DFT results

[r2SCAN meta-GGA] tetragonal Ir₄SrB₄ [P4₂/n]: α²F-weighted log-average phonon energy from r2SCAN = 19.0 meV, λL (clean limit, r2SCAN) = 86 nm, clean-limit coherence length (r2SCAN) = 63 nm, spread of SC gap Δ(k) over the FS, r2SCAN = 38 %, twice the first moment of the Eliashberg function α²F(ω) in r2SCAN = 671 meV²
[r2SCAN meta-GGA] tetragonal Ti₃Si₂ [P4/mbm]: α²F-weighted log-average phonon energy from r2SCAN = 27.8 meV, twice the first moment of the Eliashberg function α²F(ω) in r2SCAN = 319 meV²
[r2SCAN meta-GGA] orthorhombic Al₂Ti [Cmmm]: α²F-weighted log-average phonon energy from r2SCAN = 28.3 meV, twice the first moment of the Eliashberg function α²F(ω) in r2SCAN = 174 meV²
[r2SCAN meta-GGA] Sc2V2C3 [C2/m]: α²F-weighted log-average phonon energy from r2SCAN = 41.6 meV, λL (clean limit, r2SCAN) = 73 nm, clean-limit coherence length (r2SCAN) = 1394 nm, twice the first moment of the Eliashberg function α²F(ω) in r2SCAN = 889 meV²